Compound & Space group & Method & Theoretical energy band gap [eV] \\
\hline
ordered MoS$_{0.5}$Se$_{0.5}$Te & R3m & TASK & 0.61 \\
ZrTiSi4 & Amm2 & HSE06 & 0.00 \\